r2SCAN run on melt-quenched amorphous InGaZnO4 (quench rate 3 K/ps), In atom (bonded to 5 O; to 6 O without the defect; 2.29 Å from the defect) at an O vacancy (charge +2; the missing O was bonded to 3 In; nearest metals In at 1.9 Å, In at 2.3 Å, In at 2.3 Å, Ga at 3.0 Å and Ga at 3.5 Å) (remark: not checked against measurements; a learned potential made the glass; without the cell's charged background, about 0.2 eV higher per unit of positive charge; with the core hole its sign may differ) finished: initial-state ΔBE(In 1s) vs. the In mean in the defect-free film = 0.48 eV, initial-state contribution to the In 1s binding energy shift, referenced to the same atom with no defect present = 0.36 eV